trigonal HfNb₅N₆ (space group P-31m, No. 162) by MACE-MPA-0 (machine-learned potential) -> shear modulus (Hill average) 148.3 GPa, Young's modulus (Hill average) 391.5 GPa, elastic constant C11 559.2 GPa, elastic constant C12 261.0 GPa, elastic constant C13 250.2 GPa, elastic constant C33 620.8 GPa
trigonal ordered WSe₁.₅Te₀.₅ (space group P3m1, No. 156), +1.2% [1-100] uniaxial strain by rev-vdW-DF2 -> mean transverse strain -0.221 %
L12 NiAu3 (space group Pm-3m) by RPBE -> bulk modulus 139 GPa
trigonal ordered Si₀.₅Sn₀.₅ (space group P3m1, No. 156) by DFT-LDA -> density of states within about 0.2 eV of the Fermi level 0.168 states/eV per atom
Pb2FeNbO6 (space group Pmm2), spins ferromagnetic by RPBE (remark: doubtful: it includes the strain energy of another functional's geometry) -> formation energy -1.5 eV per atom
cubic Laves phase ZrMn₂ by GGA-PBEsol -> net magnetic moment 0.5 μB per atom
BaSrHfTiO6 (space group P4/mmm) by GGA-PBEsol -> bulk modulus 175 GPa
tetragonal ordered In₀.₅Al₀.₅N (space group I-42d, No. 122), +3.6% biaxial strain parallel to (001), zero out-of-plane strain by GGA-PBEsol (remark: doubtful) -> mean electronic relative permittivity 6.722, long-wavelength refractive index (mean over directions) 2.593